Calculated properties

LDA on rescaled PBEsol geometries gives the step along [010] on the (100) surface of Al in Fm-3m (unreconstructed, one layer high) (remark: not checked against measurements; not converged with the slab's thickness or the k-mesh; not resolved from the numerical error) a prefactor A of the repulsive energy per unit length A/w² between steps a distance w apart of -166 meV Å.

LDA on rescaled PBEsol geometries gives the step edge parallel to [011] between (100) terraces of copper (Cu) in Fm-3m (unreconstructed, one layer high) (remark: not checked against measurements; fitted to a few narrow terraces) a prefactor A of the repulsive energy per unit length A/w² between steps a distance w apart of 163 meV Å.

r2SCAN+rVV10 on rescaled PBEsol geometries gives the type-B ledge (close-packed, with a triangular microfacet as its riser) on the (111)-oriented surface of iridium (Ir) in Fm-3m (unreconstructed, one layer high) (remark: not checked against measurements; not resolved from the numerical error) a prefactor A of the repulsive energy per unit length A/w² between steps a distance w apart of 453 meV Å.

PBEsol gives the [11-2]-oriented open step edge on the (111) face of rhodium (Rh) in Fm-3m (unreconstructed, one layer high) (remark: not checked against measurements; not resolved from the numerical error) a prefactor A of the repulsive energy per unit length A/w² between steps a distance w apart of 292 meV Å.